Interstitial Ar in HfN [Fm-3m] (most stable site, Ar takes a site of N and pushes that atom out, Ar next to 4 N and 6 Hf, host N displaced off the lattice sites) was studied in r2SCAN, where its vibrational energy ħω of Ar in the fixed host (lowest of three modes) equals 43 meV, its vibrational energy ħω of Ar in the fixed host (middle of three modes) equals 43 meV and its vibrational energy ħω of Ar in the fixed host (highest of three modes) equals 44 meV.